| Crystal | Symmetry | Functional | Density [g/cm³] | Energy above competing phases [meV/atom] | Cohesive energy [eV/atom] |
|---|---|---|---|---|---|
| Ba4ZnGa12Sn4P6 | I-43m | r²SCAN | 5.45 | 74 | 3.34 |